Computed values

When LaMgIrSi2 [#119] is calculated with r²SCAN, the plasma frequency is 3.25 eV, the rms Fermi velocity is 4.49 ×10⁵ m/s, the resistivity times mean free path is 21.9 ×10⁻¹⁶ Ω m², the lowest plasma frequency is 3.16 eV, the highest plasma frequency is 3.43 eV and the resistivity times mean free path along best axis is 19.6 ×10⁻¹⁶ Ω m². When K3Cu8Te2S4 [C2/m] is calculated with r²SCAN, the elastic constant (C44) is 18.5 GPa, the elastic constant (C55) is 19.8 GPa, the elastic constant (C66) is 18.1 GPa, the elastic constant (C15) is 6.5 GPa, the elastic constant (C25) is 4.6 GPa and the elastic constant (C35) is 5.4 GPa. When Ba12MgZn5 [#71] is calculated with r²SCAN, the electrons per atom (filled shells, Ba 5p) is 6.0, the band centre from the Fermi level (filled shells, Ba 5p) is -14.52 eV, the electrons per atom (filled shells, Zn 3d) is 10 and the band centre from the Fermi level (filled shells, Zn 3d) is -7.24 eV. When MnAg2Zn4 [#65] is calculated with r²SCAN, the interband ε2 (0.5 eV) is 71, the interband ε2 (0.75 eV) is 45, the interband ε2 (1 eV) is 31, the interband ε2 (1.25 eV) is 23, the interband ε2 (1.5 eV) is 20 and the interband ε2 (2 eV) is 21. When W2Rh9Ga [#123] is calculated with r²SCAN, the field gradient Vzz (W) is 1.23 ×10²¹ V/m², the field gradient's asymmetry (W) is 0.00, the field gradient Vzz (Ga) is 1.45 ×10²¹ V/m², the field gradient's asymmetry (Ga) is 0.00, the quadrupole coupling size (Ga) is 5.97 MHz and the highest NQR line (Ga) is 2.99 MHz. We ran r²SCAN on Mg3PdPt2 [P4/mmm] and found that its nearest neighbours (Mg–Pt) is 2.72 Å and its nearest neighbours (Mg–Pd) is 2.74 Å. We ran r²SCAN on Ti2V4Ge3C3 [#15] and found that its states at the Fermi level per eV per atom of its element (Ti 3d) is 0.69, its states at the Fermi level per eV per atom of its element (V 3d) is 1.10, its states at the Fermi level per eV per atom of its element (Ge 4s) is 0.026, its states at the Fermi level per eV per atom of its element (Ge 4p) is 0.19 and its states at the Fermi level per eV per atom of its element (C 2p) is 0.059. When C9H6CrO3 [P21/m] is calculated with r²SCAN+rVV10, the elastic constant (C11) is 24.0 GPa, the elastic constant (C12) is 7.8 GPa, the elastic constant (C13) is 10.1 GPa, the elastic constant (C22) is 25.0 GPa, the elastic constant (C23) is 4.2 GPa and the elastic constant (C33) is 25.5 GPa. When Dy2SnS5 [#55] is calculated with r²SCAN, the mean Bader basin volume (Dy) is 15.4 Å³, the mean Bader basin volume (Sn) is 14.5 Å³ and the mean Bader basin volume (S) is 24.2 Å³. We ran r²SCAN on Co2AuS4 [#227] and found that its field gradient's asymmetry (S) is 0.00, its quadrupole coupling size (S) is 7.04 MHz and its highest NQR line (S) is 3.52 MHz. When BaZnBe2(BO3)2F2 [#147] is calculated with HSE, the calculated band gap is 7.27 eV. When Cm2(CN2)NCl [#65] is calculated with r²SCAN, the energy above hull is 0.0 meV/atom, the cohesive energy is 5.86 eV/atom, the density is 8.33 g/cm³, the net moment is 0.00 μB per formula unit and the formation energy with spin-orbit coupling is -1.437 eV/atom. When La2Pt6CuB [#166] is calculated with r²SCAN, the nearest neighbours (Pt–B) is 2.11 Å, the nearest neighbours (Pt–Cu) is 2.58 Å and the nearest neighbours (La–Pt) is 3.04 Å. When Ti3Pd12Zn [#123] is calculated with r²SCAN, the nearest neighbours (Ti–Pd) is 2.66 Å, the nearest neighbours (Pd–Pd) is 2.74 Å and the nearest neighbours (Pd–Zn) is 2.75 Å. We ran r²SCAN on GdAg2O4 [#15] and found that its electrons per atom (filled shells, O 2p) is 4.9 and its band centre from the valence band top (filled shells, O 2p) is -3.19 eV. We ran r²SCAN+rVV10 on Tl2SnI4 [#65] and found that its electron mass (along c) is 0.29 m_e, its electron mass (along a) is 0.67 m_e and its electron mass (along b) is 0.89 m_e. When C14H32I4P2Se2 [#2] is calculated with r²SCAN+rVV10, the electron mass (at 6° from [101]) is 3.8 m_e and the electron mass (at 9° from the normal to the ac plane) is 37 m_e. When Tl2AuInBr6 [#1] is calculated with r²SCAN+rVV10, the formation energy is -0.79 eV/atom. We ran r²SCAN on IrPdPt [#156] and found that its reflectance (450 nm) is 72 %, its reflectance (550 nm) is 77 %, its reflectance (633 nm) is 79 % and its reflectance (650 nm) is 80 %. We ran r²SCAN on Sc3Ni4Zn4 [#71] and found that its colour CIELAB (L*) is 84, its colour CIELAB (a*) is -1, its colour CIELAB (b*) is 3 and its colour CIELAB (C*) is 4. When C12H19Ga [#2] is calculated with r²SCAN+rVV10, the electron density of states mass is 5.2 m_e, the effective density of conduction states at 300 K is 3e+20 per cm³, the distance to the next conduction band is 0.29 eV, the hole mass is 11 m_e, the hole density of states mass is 9.1 m_e and the effective density of valence states at 300 K is 6.9e+20 per cm³. We ran r²SCAN on Mn4P6N12S [#217] and found that its largest spin moment within a sphere is 4.02 μB, its mean spin splitting in the top 1 eV of filled states is 0.071 eV, its mean spin splitting in the bottom 1 eV of empty states is 0.025 eV and its best other order less best altermagnet is 1.7 meV per magnetic atom. We ran HSE on CsTi2Cl7 [#11] and found that its calculated band gap is 2.81 eV. When C16H16N2O5S [#4] is calculated with r²SCAN+rVV10, the nearest neighbours (H–N) is 1.01 Å, the nearest neighbours (C–H) is 1.08 Å, the nearest neighbours (C–O) is 1.22 Å, the nearest neighbours (C–C) is 1.38 Å, the nearest neighbours (C–N) is 1.39 Å and the nearest neighbours (O–S) is 1.43 Å.